Calculations on the P_Mn^{0} defect in RhMnBaP2 (space group I-4m2) (25-atom supercell, elemental reference states) with r2SCAN meta-GGA (remark: doubtful: it includes the strain energy of another functional's geometry) yield a formation enthalpy of 2.04 eV.

Calculations on CuSc2Se (space group P21/m) with HSEsol yield a density of states within about 0.4 eV of the Fermi energy of 0.466 states/eV per atom.

Calculations on the Ta_W defect in MoW4O12 (space group I4/mmm) (1 of 8 replaced) with HISS (remark: doubtful: the cells may differ in a second way, such as a distortion that only some of them made, so their differences needn't come from the stated change) yield a density of states within about 0.4 eV of the Fermi energy of 0.103 states/eV per atom, an electron spin polarization in an energy window around E_F of 9.65 %, a total spin moment per cell of 3.868 μB and a largest local magnetic moment (spin contribution) of 0.790 μB.

Calculations on the ordered Cs0.5Rb0.5YSe2 (11-20) surface (space group P-6m2) (8.4 Å thick film) with N12-SX yield an E_vac − E_CBM of 1.55 eV.

Calculations on the B_C defect in Ag3FeC6N6 (space group P-31m) (1 of 12 replaced) with HSE06 hybrid DFT yield a total spin moment per cell of 1 μB and a largest local magnetic moment (spin contribution) of 0.974 μB.

With r2SCAN meta-GGA, we obtain for HfSc5N4 (space group C2/m) a heat of formation of -1.75 eV/atom.

Measurements on undoped SiO2 (quartz, P3121) find a band gap of 9.0 eV (approximate). Calculations on the Li_Si defect in α-quartz SiO2 (x_Li = 16.7%) with HSE06 hybrid DFT (remark: doubtful: the cells may differ in a second way, such as a distortion that only some of them made, so their differences needn't come from the stated change) yield a theoretical largest spacing between adjacent energy levels near the Fermi level of 3.729 eV and a theoretical E_gap (HOMO-LUMO) of 0.109 eV.

With HSE06 hybrid DFT, we obtain for Mg2CdZnSe4 (space group I-42m) a volume of 26.1 Å3/atom.

With r2SCAN meta-GGA, we obtain for the V_Mo^{0} defect in MoNb3 (space group Fm-3m) (supercell of 32 atoms) an average outward displacement of the defect's nearest neighbors of -0.051 angstrom and a maximum host-atom displacement of 0.051 angstrom.

Calculations on the (001) surface of Zr6Ru5Pd (space group Immm) (6.9 Å film) with DFT (PBEsol) yield a work function φ of 4.30 eV.

With r2SCAN meta-GGA, we obtain for the Lu_Sr defect in antiferrodistortive TiSrO3 (1 of 8 replaced) (remark: doubtful) a total spin moment per cell of 0.398 μB and a largest local magnetic moment (spin contribution) of 0.042 μB.

With r²SCAN+rVV10, we obtain for the Sn_Ge defect in ordered BeGeP0.5As1.5 (space group C2) (1 of 8 replaced) a substitution energy E_sub of 0.18 eV.